DFT results

Crystal, Space group, System, Theory, Result
monoclinic aluminium bromide, #12, "2D form, 2-layer", PBE+D3(BJ), average nearest-neighbor distance 2.509 angstrom; geometric thickness (center to center of the outermost atoms) 9.155 angstrom; average interlayer distance d 6.260 angstrom
(010) monoclinic calcium diantimonide surface, #11, 8.6 Å thick layer, PBE, average nearest-neighbor distance 3.009 angstrom; distance between the top and bottom atomic planes of the slab 6.622 angstrom; minimum atomic pair distance r_min 2.849 angstrom
(11-20) O3-lithium cobaltate surface, -, 7.0 Å thick layer, PBEsol, average nearest-neighbor distance 1.896 angstrom; distance between the top and bottom atomic planes of the slab 5.478 angstrom; minimum atomic pair distance r_min 1.841 angstrom
(11-20) trigonal Pb₃S₂Se surface, #164, 6.4 Å thick layer, PBE, average nearest-neighbor distance 2.849 angstrom; distance between the top and bottom atomic planes of the slab 4.294 angstrom; minimum atomic pair distance r_min 2.763 angstrom
(100) tetragonal nickel disilicide surface, #140, 11.0 Å thick layer, PBEsol, average nearest-neighbor distance 2.335 angstrom; distance between the top and bottom atomic planes of the slab 9.818 angstrom; minimum atomic pair distance r_min 2.309 angstrom
SiC, P63/mmc, "(10-10) surface, 7.4 Å film", PBEsol, average nearest-neighbor distance 1.980 angstrom; distance between the top and bottom atomic planes of the slab 6.356 angstrom; minimum atomic pair distance r_min 1.954 angstrom
VP, -, "(10-10) film, about 8 Å thick, with S for the outermost P", PBEsol, average nearest-neighbor distance 2.321 angstrom; geometric thickness (center to center of the outermost atoms) 7.255 angstrom; dNN between a substituted site and the rest of the film 2.389 angstrom
Cd2ZnTe3, I-4m2, "(100) surface, 9.0 Å film", PBEsol, average nearest-neighbor distance 2.681 angstrom; distance between the top and bottom atomic planes of the slab 7.273 angstrom; minimum atomic pair distance r_min 2.584 angstrom